DFT results

We ran r2SCAN+SOC on electrons in SiO2 (P6322) and found that its Seebeck coefficient S at T = 900 K and doping concentration 1e+18 cm⁻³ is -564 μV/K, its Seebeck coefficient S at T = 900 K and doping concentration 1e+19 cm⁻³ is -367 μV/K and its Seebeck coefficient S at T = 900 K and doping concentration 1e+20 cm⁻³ is -181 μV/K.

When holes in MgInF3 (magnesium indium fluoride) (C2/m) is calculated with HSE06+SOC, the Seebeck coefficient S at T = 900 K and doping concentration 1e+18 cm⁻³ is 766 μV/K, the Seebeck coefficient S at T = 900 K and doping concentration 1e+19 cm⁻³ is 568 μV/K, the Seebeck coefficient S at T = 900 K and doping concentration 1e+20 cm⁻³ is 370 μV/K and the Seebeck coefficient S at T = 900 K and doping concentration 1e+21 cm⁻³ is 175 μV/K.